{"formula": "CaSnN2", "sg": "I-42d", "case": "O(N) defect, 1 in 16", "xc": "DFT-LDA", "ΔE_sub [eV]": -1.66}
{"formula": "monoclinic Ga2S3", "case": "Cd(Ga) defect (site 2 of 2), 1 in 12", "xc": "r2SCAN meta-GGA", "ΔE_sub [eV]": 1.44}
{"formula": "Pt3Al", "sg": "P4/mbm", "case": "Sn substituting for Al, 1 in 8", "xc": "r²SCAN+SOC", "remark": "doubtful: it includes the strain energy of another functional's geometry", "ΔE_sub [eV]": 1.70}
{"formula": "TiN", "case": "Al(Ti) defect, 1 in 16", "xc": "vdW-DF3-opt2", "remark": "doubtful: it includes the strain energy of another functional's geometry", "ΔE_sub [eV]": 1.64}
{"formula": "Na2AgPbCl6", "sg": "R3", "case": "S(Cl) defect (site 2 of 2), 1 in 24", "xc": "MS-B86bl", "remark": "doubtful: it includes the strain energy of another functional's geometry", "ΔE_sub [eV]": 1.99}
{"formula": "ordered Cd0.375Hg0.625Se", "sg": "Pm", "case": "In(Cd) defect (site 1 of 3), 1 in 6", "xc": "DFT-LDA", "remark": "doubtful: it includes the strain energy of another functional's geometry", "ΔE_sub [eV]": 0.31}
{"formula": "In2Ga5P6As", "sg": "P1", "case": "Al substituting for In (next to 2 As and 2 P), 1 in 4", "xc": "BLYP+D3(BJ)", "remark": "doubtful: it includes the strain energy of another functional's geometry", "ΔE_sub [eV]": -1.16}
{"formula": "Y2Pt3Cu", "sg": "P6_3/mmc", "case": "Zr(Y) defect, 1 in 12", "xc": "PET-OMat-S (machine-learned potential)", "ΔE_sub [eV]": 0.77}
{"formula": "Li2In2STe3", "sg": "C2", "case": "I substituting for Te (site 1 of 2), 1 in 12", "xc": "GGA-PBEsol", "ΔE_sub [eV]": 0.30}
{"formula": "2H-NbS2", "case": "Ca(Nb) defect, 1 in 8", "xc": "r²SCAN+D3(BJ)", "ΔE_sub [eV]": 1.58}
{"formula": "SnGe3Si6", "sg": "I-4m2", "case": "Ga substituting for Si (next to 2 Ge and 2 Si), 1 in 30", "xc": "r2SCAN meta-GGA", "remark": "doubtful", "ΔE_sub [eV]": 0.14}
{"formula": "Sc2Zr3C4", "sg": "C2/m", "case": "Ta(Zr) defect (6-fold site), 1 in 9", "xc": "AM05", "remark": "doubtful: it includes the strain energy of another functional's geometry", "ΔE_sub [eV]": -0.21}